First-principles data

When MgScGaO4 (space group R3m, no. 160) (+1.5% axial strain in the [0001] direction) is calculated with DFT (PBE), the strain averaged over the two transverse directions is -0.421 %.

We ran PET-OMat-S (machine-learned potential) on GeTeO4 (space group Cmmm, no. 65) and found that its isotropic shear modulus μ (Hill approximation) is 74.17 GPa, its E_VRH is 193.0 GPa, its Voigt-Reuss-Hill Poisson ratio ν_VRH is 0.301, its longitudinal sound velocity vl (polycrystalline) is 6.618 km/s, its vt (polycrystal) is 3.530 km/s and its ΘD (elastic) is 508.8 K.

We ran SevenNet-l3i5 (machine-learned potential) on In2GaN2Sb (space group P3m1, no. 156) and found that its E_f is 0.1 eV/atom.

When NbWS4 (space group P-3m1, no. 164) (-1.5% isotropic strain within the (0001) plane) is calculated with PBE+D3(BJ), the relative change in the (0001) interplanar spacing is 0.420 %.

We ran SevenNet-0 (machine-learned potential) on SrPbTi2O6 (space group Imm2) (remark: without LO-TO splitting) and found that its ω_max(Γ) is 784 cm^-1.

We ran MACE-MPA-0 (machine-learned potential) on Nb5Ge3 (space group I4/mcm, no. 140) (-1% isotropic strain within the (001) plane) and found that its mean atomic volume is 17 Å³ per atom.

When Y2Re4SiGeC2 (space group Amm2, no. 38) (-1.6% isotropic strain within the (001) plane) is calculated with DFT (PBEsol), the density of states N(E) averaged over approximately EF ± 0.2 eV is 0.474 states/eV per atom, the strain energy Es is 8.648 meV atom⁻¹ and the avg. in-plane stress (+ = tension) is -5.541 GPa.

When Ga4PAs2Sb (space group Cm, no. 8) is calculated with DFT (PBEsol), the bulk modulus B0 is 65 GPa.